{"formula": "baddeleyite-type HfO2", "case": "(Si(Hf)–Sc(Hf)) defect complex, charge 0, spin 1/2, about C1 symmetry, nucleus: Si with 5 O at 1.67 to 1.84 Å, part of the defect, 1.73 Å from the atom with the most spin", "xc": "DD-PBE0 on HSE06 geometries", "remark": "a lower, rearranged state exists; the isotropic part lacks core polarization", "isotropic hyperfine interaction with the ²⁹Si nucleus [MHz]": 20.2, "²⁹Si anisotropic hyperfine parameter b (with A∥ = a + 2b) [MHz]": -0.48}
{"formula": "(Nd, Al) co-substituted perovskite SrTiO3 (2 Nd on Sr sites and 2 Al on Ti sites per 8 formula units)", "case": "one quasi-random cell, stress-free, space group Amm2, pseudocubic axes a ≤ b ≤ c", "xc": "DFT (LDA)", "remark": "not checked against measurements; functionals disagree on whether it's polar; the cell is polar, so this may be a frozen ferroelectric's response; omits the quantum motion that keeps real SrTiO3 non-polar; includes local shifts around the defects", "formal-charge ionic polarization [μC cm⁻²]": 2.3}
{"formula": "hexagonal Hf", "sg": "P6_3/mmc", "case": "La solute", "xc": "PBEsol on r2SCAN geometries", "remark": "the same calculation in r2SCAN missed its lab check on differences between solutes", "Q_vac (equilibrium, from the most stable site) [eV]": 2.98}
{"formula": "reaction 1/2 [NiCl2]2(g) + chd(g) → Ni(s) + C6H6(g) + 2 HCl(g)", "case": "chd: 1,3-cyclohexadiene", "xc": "rev-vdW-DF2", "remark": "this method missed its lab check, putting depositions too far uphill", "ΔEel for the reaction [eV]": -1.08, "reaction free energy at 200 °C with each gas at 1 bar [eV]": -1.99, "reaction free energy at 300 °C with each gas at 1 bar [eV]": -2.14, "reaction free energy at 400 °C with each gas at 1 bar [eV]": -2.29}
{"formula": "intermediate in the aqueous oxidation of the Si-Ge bond of SiH(GeH3)2-GeH3 (a cluster model of SiGe) by H2O2 with F⁻", "case": "3 further explicit waters, etchant at 1 mol/L, its parts already together, multistep oxidation; at this point: adduct", "xc": "ωB97M-V/SMD//B3LYP-D4", "bond order (Wiberg) of the Si–Ge linkage to the departing fragment": 0.93, "IAO atomic charge at the Si centre [e]": 0.45, "net atomic charge of the leaving Ge from IAO population analysis [e]": 0.18, "Si-O WBO (newly formed bond)": 0.36}
{"formula": "hexagonal HfB2", "sg": "P6/mmm", "case": "Mn diffusion by exchange with a vacancy, occupying the Hf lattice site, associated with a missing Hf atom", "xc": "RPBE on r2SCAN geometries", "remark": "not checked against measurements; activation energies built on it missed their lab check", "migration barrier within the (001) plane [eV]": 5.05, "Em (3D), upper bound [eV]": 8.28, "peak energy of the highest impurity–vacancy exchange step, measured from the most strongly bound impurity–vacancy pair [eV]": 2.32}
{"formula": "an extra F atom in amorphous Hf41Si11N48", "case": "mean over cells, without zero-point energy", "xc": "DFT (r2SCAN)", "remark": "not checked against measurements; a most stable site has a host atom moved to another place, and a lower one may have been missed; a learned potential made the glass", "solution energy per atom at the most stable site relative to F2 gas [eV]": -5.42}
{"formula": "Mg-substituted wurtzite GaN, 18.8% on cation sites, with 6.25% of N sites vacant to compensate", "case": "fully relaxed, one Ga39Mg9N45 SQS, uniform switching through the layered hexagonal (P6_3/mmc) structure", "xc": "HSE06 on r2SCAN+rVV10 geometries", "remark": "a structure wasn't relaxed in its final electronic state; a structure has almost no gap, so the k-mesh may be too coarse", "calculated band gap (at the transition state) [eV]": 0.24}
{"formula": "amorphous SiO2 surface model (OH coverage = 4.1 nm⁻²)", "case": "band of the bend of OH bonded to Hf and Si (one mode per cell) at the reacting site after the step O-H* + O-Hf(OMe)3* → (O)2Hf(OMe)2* + MeOH (earlier: Hf(OMe)4 monomer binds at O-H and loses OMe as MeOH), 1.5 nm² per periodic cell", "xc": "r2SCAN+rVV10", "remark": "not checked against measurements; one small patch, and a learned potential made the glass; the product may have lower forms", "per-cell infrared absorption intensity for light polarized normal to the surface [km/mol]": 42}
{"formula": "Sn(NMe2)4 adsorbed on bare rutile TiO2(110)", "case": "coverage 0.87 per nm², intact", "xc": "rev-vdW-DF2//r2SCAN+rVV10", "remark": "not checked against measurements; depends on the slab's thickness; at best metastable, as a reacted form is lower in r2SCAN+rVV10", "ΔE_ads (negative means binding) [eV]": -1.70}
{"formula": "the transition state of the gas-phase protolysis RhF6 + HCOOH → Rh(HCOO)F5 + HF", "case": "quartet path, step 2 of 3", "xc": "ωB97X-D3(BJ)", "interatomic distance R(Rh-F) for the bond cleaved during the reaction [Å]": 1.91, "MBO of the Rh–F bond that breaks in the reaction": 0.62, "interatomic distance R(H-O) for the bond cleaved during the reaction [Å]": 1.00, "MBO of the H–O bond that breaks in the reaction": 0.88, "separation of the rhodium and oxygen atoms between which the reaction forms a bond [Å]": 2.56, "bond order (Mayer) of the Rh–O bond formed on going from reactants to products": 0.16}
{"formula": "zinc-blende GaP", "sg": "F-43m", "case": "Pd(Ga), charge 0, spin 3/2, about Td symmetry, nucleus: P with 1 Pd at 2.36 Å and 3 Ga at 2.36 Å, 2.36 Å from the atom with the most spin, mean of 4 alike", "xc": "DD-PBE0 on HSE06 geometries", "remark": "the ground state is unsure; the isotropic part lacks core polarization", "isotropic ³¹P hyperfine coupling constant [MHz]": 75.2, "axial hyperfine parameter b of phosphorus-31 (with A∥ = a + 2b) [MHz]": 28.5}
{"formula": "hexagonal Ti5Si3", "sg": "P6_3/mcm", "case": "Ca diffusion by exchange with a vacancy, occupying the Ti lattice site, associated with a missing Ti atom", "xc": "optB86b-vdW on r2SCAN geometries", "remark": "the same calculation in r2SCAN missed its lab check; an upper bound", "activation energy of diffusion at a fixed vacancy concentration [eV]": 2.64}
{"formula": "freestanding HfO2 membrane with (111) faces and 6 cation layers, derived from the monoclinic P21/c polymorph", "case": "bare, doped with 1 Al for Hf and 1 interstitial H per 49 Å² cell, dopants in the middle layers", "xc": "one-shot HSE06 on r2SCAN+rVV10 orbitals and geometries", "remark": "not checked against measurements", "solution energy E_sol of Al from corundum and H2O, with release of monoclinic HfO2 [eV per Al]": 1.151}
{"formula": "cubic ZrC", "sg": "Fm-3m", "case": "Cd(Zr)", "xc": "optB86b-vdW on r2SCAN geometries", "remark": "not checked against measurements", "dissolution energy of Cd with elemental bulk Cd and Zr as reference states [eV]": 6.93}
{"formula": "polar orthorhombic (Pca21) ZrO2 with Be on 3.12% of the cation sites and compensating vacancies on 1.56% of the O sites", "case": "Zr31BeO63 SQS (one configuration), (001) film strained biaxially by -2%, collective polarization reversal with role reversal of polar and spacer layers", "xc": "r2SCAN+rVV10", "remark": "not checked against measurements", "ΔEsw (switching barrier) [meV per formula unit]": 24.5, "E_reversed − E_initial (dopants fixed in place) [meV per formula unit]": -12.0, "half of the polarisation reversal 2P_s along the c-axis [μC cm⁻²]": 52.3}
{"formula": "dmap release from surface-bound AlH(dmap) on Al-terminated Ni2Al3(10-11), with both fragments remaining adsorbed", "case": "dmap: 1-dimethylamino-2-propoxide", "xc": "optB88-vdW//rev-vdW-DF2", "remark": "the same calculation in rev-vdW-DF2 missed its lab check; DFT didn't follow the whole path", "transition-state energy relative to the adsorbed reactant [eV]": 0.95}
{"formula": "HfF4(100)", "case": "ligand transfer F* + Al(CH3)3 → CH3* + AlF(CH3)2, which hands CH3 to a top Hf atom (originally bonded to 6 F; already with 2 CH3 in place of as many F), 1.52 nm² cell", "xc": "HSE06-D3(BJ)//r2SCAN+rVV10", "remark": "not checked against measurements", "energy of adsorption before the reaction step (negative if bound) [eV]": -1.30, "ΔEr between separated reactants and separated products, surface in its lowest-lying structure found [eV]": 0.94}
{"formula": "amorphous Si3N4 surface with 4.3 NH2 and 4.3 NH groups per nm²", "case": "N atom (in a molecule with no bond to the surface; bonded to 2 C and Si; accepting an H bond from N) of intact adsorbed SiMe3(NMe2), θ = 0.86 nm⁻²", "xc": "r2SCAN+rVV10", "remark": "one small patch, and a learned potential made the glass; the surface is metastable, as it has a lower form", "N–C bond length [Å]": 1.46, "N–Si bond length [Å]": 1.75, "acceptor···H separation in the H bond accepted from N–H [Å]": 2.11, "height above the topmost non-hydrogen atom of the adsorbate-free surface [Å]": 1.5}
{"formula": "Ta(NtBu)(NEt2)3 adsorbed on hydroxylated rutile SnO2(110), with 4.7 terminal OH and 4.7 bridging OH per nm²", "case": "coverage 0.58 per nm², reacted: TaC16H40N4 (with H from the surface, on O)", "xc": "rev-vdW-DF2//r2SCAN+rVV10", "remark": "not checked against measurements; depends on the slab's thickness; other products may be lower", "reactive adsorption energy from the gas (negative if exothermic) [eV]": -1.62}
{"formula": "bare diamond(100), with symmetric dimers (2×1)", "case": "recoil ejection of C from the surface, kick along the outward normal to the outermost C, 3 C-C bonds to the surface, 1.01 nm² cell at 0 K", "xc": "r2SCAN molecular dynamics", "remark": "this method missed its lab check on differences between elements' cohesive energies; from the kinematics of one elastic head-on hit from behind, so not a sputtering threshold", "minimum incident He ion energy to reach the recoil threshold [eV]": 16.9, "minimum incident Ne ion energy to reach the recoil threshold [eV]": 13.5, "minimum incident Ar ion energy to reach the recoil threshold [eV]": 17.8, "minimum incident Kr ion energy to reach the recoil threshold [eV]": 28.9, "minimum incident Xe ion energy to reach the recoil threshold [eV]": 41.2, "lowest primary electron energy able to impart the threshold recoil [keV]": 65.2}
{"formula": "Si0.5Ge0.5(100)-(2×1), with one F on each dimer atom", "case": "etch step (*Ge)GeF3 + *Ge-F → *Ge + *Ge + GeF4(g) (GeF4 leaving, with a neighbour's F; once the site has reacted with 2 F2), 1.22 nm² slab cell", "xc": "rev-vdW-DF2//r2SCAN+rVV10", "remark": "r2SCAN+rVV10 missed its lab check on barriers; a higher saddle may lie on the way; one random arrangement of the alloy; the saddle covers only a later part of the step; the saddle covers only part of the step", "backward barrier from the adsorbed product state [eV]": 0.45}
{"formula": "ordered inverse spinel Zn2SnO4", "sg": "P4_122", "case": "C(Sn)", "xc": "DD-RSH-CAM", "remark": "this charge state isn't settled", "C–O nearest-neighbour bond length for charge +4 [Å]": 1.26, "magnitude of the C displacement from its lattice site for defect charge +4 [Å]": 1.33, "C–O nearest-neighbour bond length for charge +1 [Å]": 1.27, "magnitude of the C displacement from its lattice site for defect charge +1 [Å]": 1.20, "C–O nearest-neighbour bond length for charge 0 [Å]": 1.26, "magnitude of the C displacement from its lattice site for defect charge 0 [Å]": 1.22}
{"formula": "diamond cubic Si", "sg": "Fd-3m", "case": "(Se(Si)–As(Si)) defect complex, charge 0, spin 1/2, about C3v symmetry, nucleus: Si with 4 Si at 2.36 Å, 3.68 Å from the atom with the most spin, mean of 6 alike", "xc": "DD-PBE0 on HSE06 geometries", "remark": "probably depends on the cell's size", "Voronoi spin population of the atom [electrons]": 0.013}